Simulation summary

At the HISS level, UNCl in P4/nmm (+2% uniaxial strain along [001]) shows a magnetic moment per atom of 0.7 μB per atom.

At the rSCAN level, FeK2FCl4 in P4/mmm (remark: not the ground state) shows a magnetic moment per atom of 0.6 μB per atom.

At the PBEsol level, Co2FeHf3 in P-3m1 (+2.25% shear strain between [11-20] and [1-100]) shows a magnetic moment per atom of 0.3 μB per atom.

At the r2SCAN+SOC level, CrRbTeO6 in P312 (at 10 GPa) shows a magnetic moment per atom of 0.1 μB per atom.

According to PBEsol, CsCoS2 in Immm (-1.5% biaxial strain in the (100) plane) has a magnetic moment per atom of 0.1 μB per atom.

At the r2SCAN level, MnAg2SiS4 in I-42m (spins parallel) shows a magnetic moment per atom of 0.6 μB per atom.

According to r2SCAN, KGeVCl6 in C2 (spins up-up-down-down) has a magnetic moment per atom of 0.0 μB per atom.

At the LDA level, PbNi9Fe2 in P4/mmm shows a magnetic moment per atom of 0.8 μB per atom.

According to LDA, MnBaSb2O8 in C2/m (spins 120° spiral) has a magnetic moment per atom of 0.0 μB per atom.

According to PBEsol+SOC, VSi4C5 in R3m has a magnetic moment per atom of 0.0 μB per atom.

At the r2SCAN level, PtCoMnMg in P-42m (+2% biaxial strain in the (100) plane, other dimensions held) shows a magnetic moment per atom of 1.3 μB per atom.

According to LDA, CuCoAs in P4/nmm has a magnetic moment per atom of 0.0 μB per atom.